1. CaHSeI (Ima2, #46): DFT-r2SCAN fraction of the positive thermal expansion cancelled by negative-Grüneisen phonons at 300 K (r2SCAN) 0.0 %